The (100) facet of tetragonal TaPtNiCu [I-4m2] (7.5 Å thin film) was studied in r2SCAN meta-GGA, where its density of states within about 0.2 eV of the Fermi energy equals 0.685 states/eV per atom.
Within DFT-LDA, a (11-20) thin film of IrB (ca. 14 Å thick, outermost iridium exchanged for rhodium) is found to have a density of states within about 0.2 eV of the Fermi energy of 0.482 states/eV per atom.
The (110) facet of tetragonal TiTaNbRu3 [P4mm] (6.5 Å thin film) was studied in vdW-DF2 (remark: doubtful), where its density of states within about 0.2 eV of the Fermi energy equals 0.890 states/eV per atom.
Within HSE06 hybrid DFT, a (11-20) thin film of Mg2InN (approximately 8 Å thick, indexed in the ordered unit cell, with Sc on the outermost In sites) (remark: doubtful) is found to have a density of states within about 0.2 eV of the Fermi energy of 0.245 states/eV per atom.
The (11-20) facet of hexagonal Mg4IrPtSi2 [P-6m2] (4.2 Å thin film) was studied in DFT-LDA, where its density of states within about 0.2 eV of the Fermi energy equals 0.538 states/eV per atom.
orthorhombic SnSi4C [Imm2] was studied in DFT (PBEsol), where its density of states within about 0.2 eV of the Fermi energy equals 0.243 states/eV per atom.
Within HSE03, the (11-20) facet of hexagonal LaAuSn [P6_3mc] (7.1 Å thin film) is found to have a density of states within about 0.2 eV of the Fermi energy of 0.588 states/eV per atom.
Within HSE06 hybrid DFT, the (100) facet of monoclinic Pd2Zn3Al2 [C2/m] (8.7 Å thin film) is found to have a density of states within about 0.2 eV of the Fermi energy of 0.275 states/eV per atom.
Within rev-vdW-DF2, a (11-20) thin film of PdSe (ca. 11 Å thick) is found to have a density of states within about 0.2 eV of the Fermi energy of 0.472 states/eV per atom.
Zr2Si [P-62m] was studied in r²SCAN+SOC, where its density of states within about 0.2 eV of the Fermi energy equals 0.619 states/eV per atom.
Within optB86b-vdW, orthorhombic Cu2ZnAl2 [Pmmn] is found to have a density of states within about 0.2 eV of the Fermi energy of 0.231 states/eV per atom.
Within r2SCAN meta-GGA, Ag5SF4 [I4/m] is found to have a density of states within about 0.2 eV of the Fermi energy of 0.460 states/eV per atom.
Within BEEF-vdW, the (001) facet of orthorhombic MgTi4N5 [Immm] (7.5 Å thin film) is found to have a density of states within about 0.2 eV of the Fermi energy of 0.643 states/eV per atom.
tetragonal InAl5 [P4/mmm] was studied in r²SCAN+rVV10, where its density of states within about 0.2 eV of the Fermi energy equals 0.402 states/eV per atom.
Within DFT-LDA, the (010) facet of orthorhombic Cu7Zn2Ga2 [Imm2] (16.2 Å thin film) is found to have a density of states within about 0.2 eV of the Fermi energy of 0.282 states/eV per atom.
A (100) thin film of YCu2Si2 (ca. 8 Å thick, outermost copper exchanged for nickel) was studied in HISS, where its density of states within about 0.2 eV of the Fermi energy equals 0.516 states/eV per atom.
Y2PdAs2 [P63mc] was studied in vdW-DF-cx, where its density of states within about 0.2 eV of the Fermi energy equals 0.221 states/eV per atom.
Within DFT (PBEsol), the (11-20) facet of ε-W2C (5.2 Å thin film) is found to have a density of states within about 0.2 eV of the Fermi energy of 0.559 states/eV per atom.
The (100) facet of tetragonal RhSn4 [P4/nbm] (12.6 Å thin film) was studied in HSE12, where its density of states within about 0.2 eV of the Fermi energy equals 0.362 states/eV per atom.
Within vdW-DF2, a (100) thin film of BaMnFeP2 (ca. 8 Å thick, outermost manganese exchanged for cobalt) is found to have a density of states within about 0.2 eV of the Fermi energy of 0.606 states/eV per atom, a degree of spin polarisation around EF of 2.03 % and a maximum atom-resolved spin moment of 1.885 μB.
Within DFT (PBEsol), the (001) facet of orthorhombic ScNiP [Pnma] (14.0 Å thin film) is found to have a density of states within about 0.2 eV of the Fermi energy of 0.454 states/eV per atom.
YPt2Al [P63/mmc] was studied in GAM, where its density of states within about 0.2 eV of the Fermi energy equals 0.520 states/eV per atom.
V2S3 [R-3c] was studied in DFT (PBEsol), where its density of states within about 0.2 eV of the Fermi energy equals 0.494 states/eV per atom.
The (10-10) facet of rhombohedral TiNbMo4Ru2 [R-3m] (5.1 Å thin film) was studied in HSE06 hybrid DFT, where its density of states within about 0.2 eV of the Fermi energy equals 0.819 states/eV per atom.